Within r2SCAN, LaSc5In6 [No. 71] is found to have a field gradient Vzz (La) of 2.07 ×10²¹ V/m², a field gradient's asymmetry (La) of 0.48, a quadrupole coupling size (La) of 10.3 MHz and a highest NQR line (La) of 2.16 MHz.
Mg3Rh3Ge [No. 166] was studied in r2SCAN, where its colour CIELAB (L*) equals 81, its colour CIELAB (a*) equals -3, its colour CIELAB (b*) equals 2 and its colour CIELAB (C*) equals 4.
Within HSE06, K2SrCdBiSb [No. 26] is found to have a computed band gap of 0.51 eV.
Ni2Au2In [P4/mbm] was studied in r2SCAN, where its states at the Fermi level equals 0.46 per eV per atom.